DFT results

Q: What does r²SCAN+rVV10 give for MnSc2S2Se2 (P1)?
A: The formation energy per atom is -1.57 eV atom⁻¹.